First-principles data

formula	space group	system	theory	remark	result
ScPt2B	P6_222	(10-11) surface	DFT (r2SCAN)	-	E_vac − EF 3.61 eV
Ca3FeRhO6	R-3c	-	hybrid DFT (HSE06)	the magnetic order is undecided	net spin moment 0.00 μ_B/atom